DFT results

monoclinic HfO2, fluorine interstitial defect, net spin 2 μB at charge +1 and 1 μB at charge 0, in a metastable form at charge +1
functional: DD-r²SCAN
remark: the same atoms are lower as another defect; from an extrapolated curve; such values missed their lab check
E_rel (q = +1, from the q = 0 geometry): 1.20 eV
Huang–Rhys S of the final charge state +1 after a vertical transition at the geometry of charge state 0: 40

alpha-GaN, molybdenum replacing gallium, net spin 1 μB at charge +2 and 2 μB at charge +1
functional: HISS
remark: such values missed their lab check
E_rel (q = +2, from the q = +1 geometry): 0.71 eV
Huang–Rhys S of the final charge state +2 after a vertical transition at the geometry of charge state +1: 11
ħΩ (charge +2, +2/+1 configuration coordinate): 59 meV
E_rel (q = +1, from the q = +2 geometry): 0.72 eV
Huang–Rhys S of the final charge state +1 after a vertical transition at the geometry of charge state +2: 12
ħΩ (charge +1, +2/+1 configuration coordinate): 58 meV

4H-SiC, silver interstitial defect, net spin 0 μB at charge +1 and 1 μB at charge 0
functional: r2SCAN
remark: one charge is never the lowest (negative U); such values missed their lab check
E_rel (q = +1, from the q = 0 geometry): 0.78 eV

InGaZnO4 (P2/m), complex formed by silicon replacing gallium and a missing oxygen atom, with its cations ordered, on the O site with 1 Ga + 3 In neighbours at a mean 2.15 Å, net spin 1 μB at charge +2 and 0 μB at charge +1, in a metastable form at charge +1
functional: HSE06
remark: one charge is never the lowest (negative U); the pair isn't bound at some charges; from an extrapolated curve; such values missed their lab check
E_rel (q = +1, from the q = +2 geometry): 0.66 eV
Huang–Rhys S of the final charge state +1 after a vertical transition at the geometry of charge state +2: 25

β-Si3N4, phosphorus replacing silicon, net spin 0 μB at charge -1 and 1 μB at charge -2
functional: HSE06
remark: it has rearranged away from the named sites; one charge is never the lowest (negative U); such values missed their lab check
E_rel (q = -1, from the q = -2 geometry): 2.10 eV
Huang–Rhys S of the final charge state -1 after a vertical transition at the geometry of charge state -2: 29
ħΩ (charge -1, -1/-2 configuration coordinate): 69 meV
ħΩ (charge -2, -1/-2 configuration coordinate): 37 meV
emission linewidth at 0 K for hole capture by the -2 charge state: 0.66 eV

c-Si, chlorine interstitial defect, net spin 0 μB at charge +1 and 1 μB at charge 0
functional: DD-r²SCAN
remark: from an extrapolated curve; such values missed their lab check
E_rel (q = 0, from the q = +1 geometry): 0.03 eV
Huang–Rhys S of the final charge state 0 after a vertical transition at the geometry of charge state +1: 2.5

bixbyite In2O3 (Ia-3), native oxygen interstitial, net spin 0 μB at charge +2 and 1 μB at charge +1, in a metastable form at charge +2
functional: DD-r²SCAN
remark: from an extrapolated curve; such values missed their lab check
E_rel (q = +2, from the q = +1 geometry): 2.15 eV
E_rel (q = +1, from the q = +2 geometry): 4.32 eV

quartz (SiO2) (P3_221), niobium replacing silicon, net spin 2 μB at charge -1 and 1 μB at charge -2
functional: DD-r²SCAN
remark: from an extrapolated curve; such values missed their lab check
E_rel (q = -2, from the q = -1 geometry): 4.10 eV